DFT results

Calculations on the reaction MoCp(CO)2(NO)(g) + 4 O2(g) → Mo(s) + 4 CO2(g) + 3 CO(g) + 5/2 H2(g) + 1/2 N2(g) with rev-vdW-DF2 (remark: this method missed its lab check, putting depositions too far uphill) yield an electronic reaction energy of -14.15 eV, a reaction free energy with each gas at 1 bar (200 °C) of -17.78 eV, a reaction free energy with each gas at 1 bar (300 °C) of -18.42 eV and a reaction free energy with each gas at 1 bar (400 °C) of -19.08 eV.
With HISS, we obtain for silicon on the aluminum site near the interface of a-Al2O3 on a-SiO2 (at a depth of 1.7 Å in amorphous Al2O3 from interface 2, 4-fold coordinated by O) (remark: one site in one model; a metastable level in HSE06; includes a wider rearrangement of the stack; not converged with the cell's size; an unsure charge correction; the same calculation in HSE06 missed its lab check) a transition level above valence band of amorphous Al2O3 (0/-1) of 4.38 eV.
With r²SCAN-D4//ωB97X-D3(BJ), we obtain for the gas-phase dissociative electron attachment e⁻ + P(iPr)3 → P(iPr)2⁻ + iPr (remark: not checked against measurements) a thermochemical threshold energy at 0 K of 1.59 eV.
With DD-PBE0 on HSE06 geometries, we obtain for Ti-site Ru in tetragonal strontium titanium oxide (charge 0, spin 1, about C1 symmetry, nucleus: Ti with 6 O at 1.87 to 2.04 Å, 3.92 Å from the atom with the most spin) (remark: hardly checked against measurements for such a metal; some of the distortion may be the host's own) an isotropic ⁴⁷Ti hyperfine coupling a of 0.90 MHz and an axial ⁴⁷Ti hyperfine coupling b (A∥ = a + 2b) of -0.06 MHz.
Calculations on a C atom (bonded to O and Co, and to Ir of the surface; one of 2 alike) of intact adsorbed CoCp(CO)2 on Ir(111), with a quarter layer of O in fcc hollows (2×2) (coverage 0.98 per nm²) with RPBE ΔSCF on r²SCAN+rVV10 geometries (remark: not checked against measurements; at best metastable, as a reacted form is lower; a bond of the surface opens) yield a core-level C 1s binding-energy shift (relative to C bonded to O and Co in gaseous CoCp(CO)2, after adding the adsorbate-free surface's work function) of -1.37 eV.
With rev-vdW-DF2, we obtain for an ordered monolayer of the carboxylic acid C9H18O2 (R-COOH → RCOO* + H*, R = octyl, H* on a surface anion) on clean AlN(10-10) surface (packing density 4.32 molecules/nm², 2 per supercell) (remark: this kind of calculation missed its lab check; such tilts were far too large) a mean tilt of the tails from the surface normal of 36 degrees.
With r2SCAN, we obtain for O-site C in polar orthorhombic hafnium dioxide (Pca2_1) (O site with Hf coordination number 4 and average bond distance 2.18 Å, supercell moment 1 μB for charge -1, 0 μB for charge -2) (remark: such values missed their lab check) an emission width at 0 K (electron capture at charge -1) of 0.49 eV and an emission width at 0 K (hole capture at charge -2) of 0.47 eV.
With HSE06 on r²SCAN geometries, we obtain for an O atom (bonded to 4 In; 3.31 Å from the defect) at an O vacancy (charge 0; the missing O was bonded to 4 In; nearest metals In at 1.5 Å, In at 2.2 Å, In at 2.2 Å, In at 2.5 Å and In at 3.7 Å) in amorphous In-Ga mixed oxide with a molar In-to-Ga ratio of 3:1 (remark: such values missed their lab check; a learned potential made the glass) a quadrupole coupling C_Q of ¹⁷O of -3.40 MHz.
Calculations on a complex of Al-site Ca and a Cu interstitial defect in α-aluminium oxide (R-3c) (charge -1, spin 1/2, about C3 symmetry, nucleus: O with 3 Al at 1.79 to 1.88 Å and 1 Cu at 2.10 Å, 2.46 Å from the atom with the most spin, mean of 3 alike) with HSE06 (remark: this charge is never the stable one) yield an isotropic ¹⁷O hyperfine coupling a of -165 MHz, an axial ¹⁷O hyperfine coupling b (A∥ = a + 2b) of -14.2 MHz, a net spin on the atom (in its Voronoi cell) of 0.101 electrons, a net s spin on the atom (in its PAW sphere) of 0.017 electrons and a net p spin on the atom (in its PAW sphere) of 0.065 electrons.
Calculations on the band of the Si-O stretch of OH bonded to Si (mixed with the bend of OH bonded to Si; motion of the slab's own bonds; the higher in wavenumber of 2 such; 3 modes per cell) at the reacting site after the step O-H* + HfCp2Me2 → O-Hf(C5H5)2Me* + CH4 on α-cristobalite SiO2(101) with 4.9 single silanols per nm² (1.6 nm² cell) with PBEsol (remark: not checked against measurements; the product may have lower forms; rough, from few k-points) yield an infrared intensity (per cell, summed over both in-plane directions) of 200 km/mol.
With HSE06+D3(BJ), we obtain for H at an interstitial site near the interface of h-BN on monolayer WSe2 (site 0.5 Å deep in the WSe2 monolayer from interface 2, bound to 1 N (charge +1) or to 1 B (charge -1)) (remark: one site in one model; a metastable level; includes a wider rearrangement of the stack; not converged with the cell's size; this method missed its lab check) a transition level above valence band of h-BN (0/-1) of 2.48 eV and a transition level below conduction band of h-BN (0/-1) of 3.05 eV.
Calculations on the reaction Ru(CH3)Cp(CO)2* → RuCp(CO)2* + CH3* on Ru(0001) precovered with 7.5 NH per nm² (simulation cell of 1.59 nm² in the surface plane) with harmonic transition-state theory on RPBE//rev-vdW-DF2 (remark: the layer has a lower arrangement that the search missed; may be too fast, as any rise to the separated fragments isn't counted; the reactant is unbound in this method, so this means little) yield a log10 of the forward rate constant in s⁻¹ (200 °C) of 2.3, a log10 of the forward rate constant in s⁻¹ (300 °C) of 4.1 and a log10 of the forward rate constant in s⁻¹ (400 °C) of 5.4.
With r²SCAN ΔSCF on r²SCAN+rVV10 geometries, we obtain for a Co atom (bonded to H and 4 C, and to 3 Rh of the surface) of intact adsorbed CoCp2 on bare Rh(111) (coverage 1.01 per nm²) (remark: not checked against measurements; partly dissociated, with a bond stretched by over 18%; includes a rearrangement of the slab; about the mean of a spin-split line; less sure for a transition metal in a compound) an initial-state part of the Co 2p3/2 shift (relative to Co bonded to 7 C in gaseous CoCp(CO)2, after adding the adsorbate-free surface's work function) of 0.29 eV.
With PBEsol ΔSCF on r²SCAN+rVV10 geometries, we obtain for a surface In atom (bonded to 3 P, and to S of the adsorbate; 0.5 Å below the adsorbate-free surface's top heavy atom) beside intact adsorbed H2S on clean InP(110) (at a coverage of 0.68/nm²) (remark: its lab check passed, but had no case like this; its calibration, in a metal, may not carry over) a core-level In 3d5/2 binding energy (from the vacuum level of the adsorbate-free surface, calibrated to one measured line) of 449.20 eV.
Calculations on Si-site Zn in 3C-carborundum (3C polytype, charge 0, spin 1, about C3v symmetry, nucleus: C with 3 Si at 1.85 to 1.87 Å and 1 Zn at 2.09 Å, with the most spin, mean of 3 alike) with HSE06 yield an isotropic ¹³C hyperfine coupling a of 21.2 MHz, an axial ¹³C hyperfine coupling b (A∥ = a + 2b) of 18.4 MHz, a net spin on the atom (in its Voronoi cell) of 0.400 electrons, a net s spin on the atom (in its PAW sphere) of 0.013 electrons and a net p spin on the atom (in its PAW sphere) of 0.220 electrons.
With HISS + one-dimensional multiphonon theory with HSE06 coupling, we obtain for a complex of Ga-site Al and the O vacancy in beta-gallia (Ga site: 6-fold O coordination, mean distance 2.00 Å, O site: 3-fold Ga coordination, mean distance 1.87 Å, net moment 1 μB (q = +1) and 0 μB (q = 0), metastable geometry for q = +1) (remark: one charge is never the lowest (negative U); the pair isn't bound at some charges; from an extrapolated curve; such values missed their lab check badly, and real capture can be far faster) a direct multiphonon capture cross-section at 300 K (electron capture at charge +1) of 5.5e-15 cm².